Simulation summary

Formula, Space group, Method, Remark, net magnetization [μB/atom]
hexagonal CrMoC2, P-6m2, DFT-r2SCAN, -, 0.00
KI, Pm-3m, r²SCAN+rVV10, -, 0.00
vacancy-ordered double perovskite thallium zirconium chloride, -, vdW-DF-cx, -, 0.00
monoclinic Nb2BiTbO8, C2, DFT-r2SCAN, 4f moments left out, 0.00
orthorhombic MgSnN2 (magnesium tin nitride), Pmc21, r²SCAN+rVV10, -, 0.00
hexagonal Sc2CCl, P63/mmc, DFT-r2SCAN, -, 0.00
tetragonal Pd2YLaSi6, P4mm, DFT-r2SCAN, -, 0.00
monoclinic Sn5S2Br6, C2/m, r²SCAN+rVV10, -, 0.00
K2O, P63/mmc, HSE06+D3, -, 0.00
tetragonal GaAuTe2, I-42d, r²SCAN+rVV10, -, 0.00
SrAl2As2, P63/mmc, r²SCAN+rVV10, -, 0.00
Zr6IrBi2, P-62m, DFT-r2SCAN, -, 0.00
orthorhombic In2Na4K, Pmmn, r²SCAN+rVV10, -, 0.00
rhombohedral Ir2Y2LiI2, R-3m, r²SCAN+rVV10, -, 0.00
hexagonal NbBiSe2, P-6m2, r²SCAN+rVV10, -, 0.00
rhombohedral Li3P2, R-3m, DFT-PBEsol, -, 0.00
AgAuBr2, Pccm, HSE06+D3, -, 0.00
tetragonal sodium thiophosphate, -, r²SCAN+rVV10, -, 0.00
Ca3HgO4, P-3m1, r²SCAN+rVV10, -, 0.00
tetragonal FeMnTc4Ge2, P4/mmm, DFT-r2SCAN, -, 0.00
hexagonal Nb2PN, P63/mmc, DFT-r2SCAN, -, 0.00
trigonal Cu2CaNaSb2, P-3m1, DFT-r2SCAN, -, 0.00
TlNdS2, Fd-3m, r²SCAN+rVV10, 4f moments left out, 0.00
cubic cesium lithium molybdate, -, r²SCAN+rVV10, -, 0.00
monoclinic Ca(N3)2 (calcium azide), C2/c, DFT-r2SCAN, -, 0.00
monoclinic HfAc2CaS6, P21/c, DFT-r2SCAN, -, 0.00
tetragonal ScH (scandium monohydride), P42/mmc, DFT-r2SCAN, the magnetic order is undecided, 0.07
orthorhombic InNi4La, Cmmm, DFT-r2SCAN, -, 0.00
tetragonal CdHf, P4/nmm, DFT-r2SCAN, -, 0.00
rhombohedral PbMgC2O6, R-3, DFT-r2SCAN, -, 0.00
monoclinic Li2Ge3ON4, Cm, r²SCAN+rVV10, -, 0.00
triclinic In3PO4, P1, DFT-r2SCAN, -, 0.00